Simulation summary

bare WC(0001), ending in W, ordered monolayer of the phosphonic acid C6H7O3P (R-PO(OH)2 → RPO3H* + ½ H2, R = phenyl) by r²SCAN+rVV10 on rev-vdW-DF2 geometries (remark: not checked against measurements; a small difference, which magnifies errors) → reaction energy per added molecule (on going from 3.42 to 3.90 per nm², negative if favourable) -4.8 eV, reaction energy per added molecule (on going from 3.90 to 4.55 per nm², negative if favourable) -5.0 eV
clean (101̄0) facet of GaN, ordered monolayer of the sulfonic acid C6H6O3S (R-SO3H → RSO3* + H*, R = phenyl, H* on a surface anion) by optB88-vdW on rev-vdW-DF2 geometries (remark: not checked against measurements; a small difference, which magnifies errors) → reaction energy per added molecule (on going from 2.43 to 3.04 per nm², negative if favourable) -4.3 eV, reaction energy per added molecule (on going from 3.04 to 4.06 per nm², negative if favourable) -3.0 eV
bare α-Al2O3(0001), ordered monolayer of the phosphonic acid C11H26NO3P (R-PO(OH)2 → RPO3H* + H*, R = 11-aminoundecyl, H* on a surface anion) by r²SCAN+rVV10 on rev-vdW-DF2 geometries (remark: not checked against measurements; a small difference, which magnifies errors; at one density or more, protons moved, so the layer isn't quite the equation's product; at one density or more, includes a rearrangement of the surface) → reaction energy per added molecule (on going from 2.56 to 3.41 per nm², negative if favourable) -2.3 eV, reaction energy per added molecule (on going from 3.41 to 5.11 per nm², negative if favourable) -4.7 eV
clean (110) facet of RuAl, ordered monolayer of C6H6O (R-OH → RO* + ½ H2, R = phenyl) by r²SCAN+rVV10 on rev-vdW-DF2 geometries (remark: not checked against measurements; r2SCAN+rVV10's magnetism here may be an artefact; a small difference, which magnifies errors; at one density or more, a ring has leant over, and binds through its carbons) → reaction energy per added molecule (on going from 3.19 to 3.99 per nm², negative if favourable) -1.0 eV
bare Ta(110), ordered monolayer of the alkyne C8H6 (R-C≡CH → RCC* + ½ H2, R = phenyl) by r²SCAN+rVV10 on rev-vdW-DF2 geometries (remark: not checked against measurements; a small difference, which magnifies errors) → reaction energy per added molecule (on going from 3.72 to 4.35 per nm², negative if favourable) -4.4 eV, reaction energy per added molecule (on going from 4.35 to 5.21 per nm², negative if favourable) -2.2 eV
bare Co(0001), ordered monolayer of the carboxylic acid C12H22O2 (R-COOH → RCOO* + ½ H2, R = undec-10-enyl) by optB88-vdW on rev-vdW-DF2 geometries (remark: not checked against measurements; a small difference, which magnifies errors) → reaction energy per added molecule (on going from 3.81 to 4.76 per nm², negative if favourable) -2.4 eV, reaction energy per added molecule (on going from 4.76 to 5.44 per nm², negative if favourable) -1.9 eV
bare rutile TiO2(110), ordered monolayer of the alcohol C10H5F17O (R-OH → RO* + H*, R = 1H,1H,2H,2H-perfluorodecyl, H* on a surface anion) by r²SCAN+rVV10 on rev-vdW-DF2 geometries (remark: not checked against measurements; sensitive to the slab's thickness; a small difference, which magnifies errors) → reaction energy per added molecule (on going from 2.09 to 2.61 per nm², negative if favourable) -1.4 eV
clean β-Mo₂N(001), ordered monolayer of the thiol C18H38S (R-SH → RS* + ½ H2, R = octadecyl) by BEEF-vdW on rev-vdW-DF2 geometries (remark: not checked against measurements; r2SCAN+rVV10's magnetism here may be an artefact; the uncoated surface has a lower, rebuilt form; a small difference, which magnifies errors) → reaction energy per added molecule (on going from 3.69 to 5.54 per nm², negative if favourable) -2.0 eV
clean (101̄0) facet of AlN, ordered monolayer of the carboxylic acid C7HF5O2 (R-COOH → RCOO* + H*, R = pentafluorophenyl, H* on a surface anion) by r²SCAN+rVV10 on rev-vdW-DF2 geometries (remark: not checked against measurements; a small difference, which magnifies errors) → reaction energy per added molecule (on going from 2.59 to 3.24 per nm², negative if favourable) -5.6 eV, reaction energy per added molecule (on going from 3.24 to 4.32 per nm², negative if favourable) -3.1 eV
clean (110) facet of NiAl, ordered monolayer of the phosphonic acid C18H39O3P (R-PO(OH)2 → RPO3* + H2, R = octadecyl) by optB88-vdW on rev-vdW-DF2 geometries (remark: not checked against measurements; a small difference, which magnifies errors; at one density or more, the molecules pull a cation off the surface, and may etch it) → reaction energy per added molecule (on going from 3.46 to 4.33 per nm², negative if favourable) -1.7 eV
bare monoclinic ZrO2(-111), ordered monolayer of the alcohol C10H5F17O (R-OH → RO* + H*, R = 1H,1H,2H,2H-perfluorodecyl, H* on a surface anion) by r²SCAN+rVV10 on rev-vdW-DF2 geometries (remark: not checked against measurements; a small difference, which magnifies errors; at one density or more, protons moved, so the layer isn't quite the equation's product) → reaction energy per added molecule (on going from 2.25 to 3.38 per nm², negative if favourable) -1.8 eV
bare w-ZnO(101̄0), ordered monolayer of the amine C8H19N (R-NH2 → RNH2*, R = octyl) by r²SCAN+rVV10 on rev-vdW-DF2 geometries (remark: not checked against measurements; a small difference, which magnifies errors) → reaction energy per added molecule (on going from 2.98 to 3.98 per nm², negative if favourable) -1.7 eV, reaction energy per added molecule (on going from 3.98 to 4.47 per nm², negative if favourable) -1.4 eV
bare rutile SnO₂(110), ordered monolayer of the sulfonic acid C8H18O3S (R-SO3H → RSO3* + H*, R = octyl, H* on a surface anion) by r²SCAN+rVV10 on rev-vdW-DF2 geometries (remark: not checked against measurements; sensitive to the slab's thickness; a small difference, which magnifies errors) → reaction energy per added molecule (on going from 2.33 to 3.11 per nm², negative if favourable) -2.4 eV
pristine (110) facet of Mo, ordered monolayer of the amine C6H7N (R-NH2 → RNH2*, R = phenyl) by optB88-vdW on rev-vdW-DF2 geometries (remark: not checked against measurements; a small difference, which magnifies errors) → reaction energy per added molecule (on going from 4.09 to 4.77 per nm², negative if favourable) -0.5 eV
pristine (111) facet of Ir, ordered monolayer of the thiol C10H5F17S (R-SH → RS* + ½ H2, R = 1H,1H,2H,2H-perfluorodecyl) by optB88-vdW on rev-vdW-DF2 geometries (remark: not checked against measurements; a thicker slab probably binds a little more strongly; a small difference, which magnifies errors) → reaction energy per added molecule (on going from 2.24 to 2.62 per nm², negative if favourable) -3.2 eV, reaction energy per added molecule (on going from 2.62 to 3.14 per nm², negative if favourable) -2.4 eV
pristine (110) facet of Cu, ordered monolayer of the phosphonic acid C4H11O3P (R-PO(OH)2 → RPO3H* + ½ H2, R = butyl) by BEEF-vdW on rev-vdW-DF2 geometries (remark: not checked against measurements; a thicker slab binds a little more weakly; a small difference, which magnifies errors) → reaction energy per added molecule (on going from 3.19 to 3.72 per nm², negative if favourable) -2.2 eV, reaction energy per added molecule (on going from 3.72 to 4.46 per nm², negative if favourable) -1.6 eV
bare Pd(111), ordered monolayer of the amine C4H11N (R-NH2 → RNH2*, R = butyl) by BEEF-vdW on rev-vdW-DF2 geometries (remark: not checked against measurements; r2SCAN+rVV10's magnetism here may be an artefact; a small difference, which magnifies errors) → reaction energy per added molecule (on going from 3.81 to 4.36 per nm², negative if favourable) -0.1 eV, reaction energy per added molecule (on going from 4.36 to 5.09 per nm², negative if favourable) -0.4 eV
bare Ag(111), ordered monolayer of the thiol C11H22S (R-SH → RS* + ½ H2, R = undec-10-enyl) by r²SCAN+rVV10 on rev-vdW-DF2 geometries (remark: not checked against measurements; without the metal adatoms that real thiolates bind; a small difference, which magnifies errors) → reaction energy per added molecule (on going from 3.97 to 4.63 per nm², negative if favourable) -1.7 eV, reaction energy per added molecule (on going from 4.63 to 5.56 per nm², negative if favourable) -1.1 eV
bare tetragonal SrTiO3(001), SrO-ended, ordered monolayer of the amine C18H39N (R-NH2 → RNH2*, R = octadecyl) by rev-vdW-DF2 (remark: not checked against measurements; a small difference, which magnifies errors) → reaction energy per added molecule (on going from 3.30 to 4.95 per nm², negative if favourable) -2.2 eV
pristine (111) facet of Pt, ordered monolayer of the carboxylic acid C11H5F17O2 (R-COOH → RCOO* + ½ H2, R = 1H,1H,2H,2H-perfluorodecyl) by rev-vdW-DF2 (remark: not checked against measurements; a small difference, which magnifies errors) → reaction energy per added molecule (on going from 2.50 to 3.00 per nm², negative if favourable) -1.2 eV, reaction energy per added molecule (on going from 3.00 to 3.75 per nm², negative if favourable) -0.5 eV
clean (100) facet of MgO, ordered monolayer of the sulfonic acid C10H5F17O3S (R-SO3H → RSO3* + H*, R = 1H,1H,2H,2H-perfluorodecyl, H* on a surface anion) by r²SCAN+rVV10 on rev-vdW-DF2 geometries (remark: not checked against measurements; a small difference, which magnifies errors) → reaction energy per added molecule (on going from 2.84 to 3.25 per nm², negative if favourable) -3.5 eV, reaction energy per added molecule (on going from 3.25 to 3.79 per nm², negative if favourable) -4.0 eV
hydroxylated (0001) surface of α-quartz SiO₂ (geminal silanols, 9.7 OH/nm²), ordered monolayer of the aminosilane C10H12F5NSi (O-H* + R-SiMe2(NMe2) → O-SiMe2R* + HNMe2, R = pentafluorophenyl) by BEEF-vdW on rev-vdW-DF2 geometries (remark: not checked against measurements; a small difference, which magnifies errors; at one density or more, includes a rearrangement of the surface) → reaction energy per added molecule (on going from 2.44 to 3.25 per nm², negative if favourable) 1.8 eV
bare hexagonal La2O3(0001), ordered monolayer of the alcohol C8H18O (R-OH → RO* + H*, R = octyl, H* on a surface anion) by optB88-vdW on rev-vdW-DF2 geometries (remark: not checked against measurements; a small difference, which magnifies errors; at one density or more, includes a rearrangement of the surface) → reaction energy per added molecule (on going from 2.99 to 3.74 per nm², negative if favourable) -2.5 eV, reaction energy per added molecule (on going from 3.74 to 4.99 per nm², negative if favourable) -1.7 eV
(0001) face of 4H-SiC fully covered with OH, one on each surface Si atom, ordered monolayer of the aminosilane C10H17NSi (O-H* + R-SiMe2(NMe2) → O-SiMe2R* + HNMe2, R = phenyl) by BEEF-vdW on rev-vdW-DF2 geometries (remark: not checked against measurements; on the hexagonally stacked one of this polytype's two terraces; a small difference, which magnifies errors; at one density or more, the reference surface relaxed to a lower form) → reaction energy per added molecule (on going from 2.04 to 2.44 per nm², negative if favourable) 3.2 eV